DFT results

Formula & Symmetry & Case & Method & Remark & Result \\
\hline
YWN$_{3}$ & Pmc2$_{1}$ & (010) facet, d$_{slab}$ = 5.9 Å & GGA-PBEsol & - & electron affinity 3.9 eV \\
half-Heusler TiPtGe & F$\bar{4}$3m & chromium substitutional on germanium (CrGe), 1 of 8 replaced & DD-r2SCANH & - & theoretical widest gap near the Fermi level 0.322 eV; theoretical gap between filled and empty levels 0.322 eV; net spin moment of the cell 2 μB; largest spin moment on one atom 3.288 μB \\
Ti$_{2}$CGe & R$\bar{3}$m & neutral missing carbon atom (VC), calculated in a cell of 28 atoms & GGA-PBEsol & - & density of states within about 0.4 eV of the Fermi level 0.566 states/eV per atom \\
Sr$_{6}$Si$_{2}$SO & C2/m & - & HSE06 & - & theoretical band gap 1.1 eV \\
Sc4GaC2Sb & P-6m2 & (11-20) surface, 5.0 Å film & LDA & - & work function 3.8 eV \\
Zr$_{4}$IrGa & I422 & neutral missing gallium atom (VGa), calculated in a cell of 24 atoms & HSE06 & - & density of states within about 0.4 eV of the Fermi level 0.820 states/eV per atom \\
ZrFeRhGa & F$\bar{4}$3m & (110) facet, d$_{slab}$ = 8.6 Å & LDA & doubtful: it includes the strain energy of another functional's geometry & surface energy 2.4 J/m² \\
Pd$_{6}$SiSb$_{2}$ & P$\bar{6}$2m & - & GGA-PBEsol & - & theoretical band gap 0.0 eV \\